Simulation summary

Compound	Space group	Theory	Result
Fe6CoGe	R-3m	DFT-r2SCAN	intraband plasma frequency 5.31 eV; v_F,rms 4.79 ×10⁵ m/s; ρλ 11.1 ×10⁻¹⁶ Ω m²; ħω_p,min 5.05 eV; highest plasma frequency ω_p in any direction 5.44 eV; ρλ product along the best axis 10.4 ×10⁻¹⁶ Ω m²
Sr4Tl3Pb	I4/mmm	DFT-r2SCAN	electron occupation of the 6s subshell per thallium atom 1.7; centroid of the occupied Tl 6s PDOS (E_F = 0) -6.62 eV; electron occupation of the 6p subshell per thallium atom 2.6; centroid of the occupied Tl 6p PDOS (E_F = 0) -1.37 eV; electron occupation of the 6s subshell per lead atom 1.8; centroid of the occupied Pb 6s PDOS (E_F = 0) -8.54 eV
Nb5GaGe2	I4/mcm	DFT-r2SCAN	Im ε_inter at ħω = 0.5 eV 66; Im ε_inter at ħω = 0.75 eV 46; Im ε_inter at ħω = 1 eV 37; Im ε_inter at ħω = 1.25 eV 32; Im ε_inter at ħω = 1.5 eV 28; Im ε_inter at ħω = 2 eV 23
Ra3NpO6	C2/m	r2SCAN shifted to the HSE06 gap	refractive index along the b axis at 589 nm 2.00; n(589 nm) at 10° from the a axis 2.01; refractive index (589 nm, 44° from c) 2.02
BaCuSbSe3	P21/m	r2SCAN+rVV10	second-order elastic constant C11 63.5 GPa; second-order elastic constant C12 37.5 GPa; second-order elastic constant C13 30.4 GPa; second-order elastic constant C22 96.6 GPa; second-order elastic constant C23 21.6 GPa; second-order elastic constant C33 83.5 GPa
Ca2MnAlO6	P21/c	r2SCAN+U	shortest Al–O bond length 1.88 Å; shortest Mn–O bond length 1.88 Å; shortest Ca–O bond length 2.41 Å
Tl2Ba2Ca3Cu4O12	I4/mmm	r2SCAN+U	formation energy -1.87 eV/atom
Hf4MoIr3	I4/mmm	DFT-r2SCAN	second-order elastic constant C11 339 GPa; second-order elastic constant C12 165 GPa; second-order elastic constant C13 131 GPa; second-order elastic constant C33 378 GPa; second-order elastic constant C44 83.0 GPa; second-order elastic constant C66 80.6 GPa